Computed values

Within DFT-PBEsol, the (11-20) surface of Pb4SnSeTe4 (R3m) (4.5 Å film) is found to have a surface formation energy of 0.26 J/m².
the half-Heusler LiCdAs(110) surface (F$\bar{4}$3m, no. 216) (6.7 Å thick film) was studied in DFT-PBE, where its surface formation energy equals 0.49 J/m².
the TiTaSi$_{4}$(010) surface (Amm2, no. 38) (7.1 Å thick film) was studied in BLYP (remark: doubtful: it includes the strain energy of another functional's geometry), where its surface formation energy equals 1.12 J/m².
Within PET-OMAD-S (machine-learned potential), the YInN$_{2}$(110) surface (P4/mmm, no. 123) (7.2 Å thick film) is found to have a surface formation energy of 0.96 J/m².
Within DFT-PBE, the PbSn$_{4}$Se$_{5}$(100) surface (I4/mmm, no. 139) (4.3 Å thick film) is found to have a surface formation energy of 0.14 J/m².
Within DFT (LDA), the (010) surface of Sb4Se3Te3 (C2/m) (6.2 Å film) (remark: doubtful: it includes the strain energy of another functional's geometry) is found to have a surface formation energy of 0.59 J/m².
the ordered Hf$_{0.5}$Ti$_{0.5}$O$_{2}$(001) surface (P2$_{1}$, no. 4) (5.1 Å thick film) was studied in DFT-PBEsol, where its surface formation energy equals 2.51 J/m².
the InGaAlSb$_{3}$(100) surface (Imm2, no. 44) (8.9 Å thick film) was studied in r2SCAN+SOC (remark: doubtful: it includes the strain energy of another functional's geometry), where its surface formation energy equals 0.52 J/m².
Within r2SCAN+D3(BJ), the ordered Cd$_{0.5}$Zn$_{0.5}$Se$_{0.25}$Te$_{0.75}$(11$\bar{2}$0) surface (R3m, no. 160) (11.1 Å thick film) (remark: doubtful: it includes the strain energy of another functional's geometry) is found to have a surface formation energy of 0.40 J/m².
A (001)-oriented surface of Au (gold) (Fm$\bar{3}$m, no. 225) (6.2 Å thick film) was studied in DFT-PBEsol, where its surface formation energy equals 1.20 J/m². In experiments on Au (Fm-3m), the mean surface energy is 1.37 J/m².
The (001) surface of Co2GeSi (P21) (9.1 Å film) was studied in rev-vdW-DF2 (remark: doubtful: it includes the strain energy of another functional's geometry), where its surface formation energy equals 2.12 J/m².
Within DFT-PBEsol, the tetragonal lanthanum carbide(100) surface (9.7 Å thick film) is found to have a surface formation energy of 1.14 J/m².
Within DFT-PBE, the CdZn$_{2}$Te$_{3}$(100) surface (I$\bar{4}$m2, no. 119) (6.6 Å thick film) (remark: doubtful: it includes the strain energy of another functional's geometry) is found to have a surface formation energy of 0.23 J/m².
the WMoC(100) surface (I$\bar{4}$m2, no. 119) (6.5 Å thick film) was studied in DFT (r2SCAN) (remark: doubtful: it includes the strain energy of another functional's geometry), where its surface formation energy equals 2.30 J/m².
Within DFT (r2SCAN), the (11-20) surface of wurtzite InSb (P63mc) (6.9 Å film) is found to have a surface formation energy of 0.41 J/m².
Within DFT-PBE, the HfSnO$_{4}$(100) surface (Cmmm, no. 65) (13.7 Å thick film) is found to have a surface formation energy of 0.88 J/m².
Within DFT (r2SCAN), the InGaAlN$_{3}$(001) surface (P2$_{1}$, no. 4) (14.7 Å thick film) (remark: doubtful: it includes the strain energy of another functional's geometry) is found to have a surface formation energy of 2.13 J/m².
the Cu3Au-type MnZn$_{3}$(111) surface (8.8 Å thick film) was studied in optB86b-vdW (remark: not the ground state; doubtful: it includes the strain energy of another functional's geometry), where its surface formation energy equals 1.40 J/m².
The (110) surface of NbP (I41md) (3.5 Å film) was studied in LAK (remark: doubtful: it includes the strain energy of another functional's geometry), where its surface formation energy equals 1.92 J/m².
the ordered In$_{0.6}$Al$_{0.4}$P(100) surface (I$\bar{4}$m2, no. 119) (4.0 Å thick film) was studied in DFT-PBE (remark: doubtful: it includes the strain energy of another functional's geometry), where its surface formation energy equals 0.55 J/m².
Within DFT-PBE, the delta′-niobium mononitride(11$\bar{2}$0) surface (P6$_{3}$/mmc, no. 194) (6.0 Å thick film) is found to have a surface formation energy of 2.49 J/m².
The (100) surface of Ti4CN (Cmmm) (14.1 Å film) was studied in DFT-PBE, where its surface formation energy equals 2.57 J/m².
the half-Heusler YAuPb(110) surface (11.9 Å thick film) was studied in rev-vdW-DF2 (remark: doubtful: it includes the strain energy of another functional's geometry), where its surface formation energy equals 1.20 J/m².
Within DFT (r2SCAN), a (100)-oriented surface of NiAl (nickel monoaluminide) (C2/m, no. 12) (5.3 Å thick film) is found to have a surface formation energy of 2.12 J/m².